Task: estimate the PBE+D3 result for an ultrathin sheet of Sb₂STe₂ (+0.75% in-plane biaxial strain).
Answer: strain-induced change in total energy 0.908 meV/atom and average in-plane stress (tensile positive) 0.637 N/m

Task: estimate the r²SCAN result for monoclinic In₆PAs₄Sb in Pm, no. 6 (ε_biax = -1% in the (001) plane).
Answer: strain-induced change in total energy 2.219 meV/atom and average in-plane stress (σxx + σyy)/2 (tensile > 0) -1.220 GPa